r²SCAN run on LaB₆ [#221], (211) slab finished: surface energy γ = 2.17 J m-2
HSE06, of the electrons alone, at long wavelengths run on zircon-type TaBO₄ finished: optical birefringence = 0.021, refraction index = 2.113
r2SCAN+rVV10 run on Hg3In2Se6 [R3] finished: calculated minimum direct band gap = 0.47 eV
r²SCAN run on Ta5Ge3B [P63/mcm], (11-20) surface finished: surface energy γ = 2.04 J m-2
DD-RSH-CAM with spin-orbit coupling run on LaCN₂F [#63] finished: calculated smallest vertical gap relative to the band gap Eg, both from DD-RSH-CAM = 0.00 eV
r2SCAN+rVV10 run on Sn₁₆In₃₁CoSe₁₆ [#3] finished: maximum local magnetic moment = 1.97 μ_B, Js = 0.00 T, energetic preference for ferromagnetism over the lowest-lying alternative ordering = -2 meV per magnetic atom
DD-RSH-CAM with spin-orbit coupling run on CuAu-ordered In₀.₅Al₀.₅As finished: calculated band gap Eg = 1.56 eV
r²SCAN run on Cr₂ThGe₂C [#123] finished: magnetic moment per atom = 0.00 μ_B/atom
r2SCAN+U run on FeRbF₃ [#65] finished: mean atomic volume = 14.5 Å^3/atom
r2SCANh run on Mg₁₅CaC₈ [#216] finished: magnetic moment per atom = 0.00 μ_B/atom
r2SCAN+U run on LuCuO3 [Pnma], (111) surface finished: surface energy γ = 1.47 J m-2
r2SCAN+U run on Mn₂BaSi₂O₇ [#15] finished: formation enthalpy = -2.87 eV atom⁻¹
r²SCAN run on monoclinic CoGe finished: incompressibility = 169 GPa
r²SCAN run on Zn₅Fe₃ [#65] finished: equilibrium crystal shape (ECS) elongation = 1.037, ECS flatness = 1, largest {hkl} Wulff area fraction = 54 %, average surface energy of the equilibrium crystal shape = 1.57 J m-2, formation energy of a 5 nm nanoparticle = 0.151 eV atom⁻¹, sphericity Ψ of the equilibrium particle shape = 0.94
r2SCAN+rVV10 run on ZnCdGe₂P₄ [#82] finished: mean atomic volume = 20.9 Å^3/atom
r²SCAN run on ScTiSb [P4/nmm] finished: shear modulus μ = 48 GPa, Young's modulus of elasticity = 123 GPa
HSE06 run on SnK₂Te₃ [#64] finished: calculated minimum direct band gap = 1.65 eV, calculated band gap with SOC = 1.47 eV
RPBE run on CuSiPSe [#160], (11-23) slab finished: surface energy γ = 0.28 J m-2
r2SCAN+rVV10 run on AlCuP₂Se₆ [#149] finished: D_calc = 4.64 g/cm3, decomposition energy (negative if stable) = 9 meV atom⁻¹, cohesive energy = 3.47 eV atom⁻¹
r2SCAN+rVV10 run on BeZn₃Te₄ [#215] finished: formation enthalpy = -0.50 eV atom⁻¹
r2SCAN+rVV10 run on zinc-blende ZnTe finished: magnetic moment per atom = 0.00 μ_B/atom
r2SCAN+rVV10 run on RuGa15Si8Te8 [C2] finished: mean atomic volume = 25.2 Å^3/atom
r2SCAN, against HSE06's band edges run on BiLaO₃ [#161], V(Bi) finished: donor ionization energy = 3.22 eV, acceptor level above the VBM = 1.17 eV
r²SCAN run on PtCsGe [#64] finished: D_calc = 6.74 g/cm3, decomposition energy (negative if stable) = -28 meV atom⁻¹, cohesive energy = 3.88 eV atom⁻¹, DOS at EF = 0.27 per eV per atom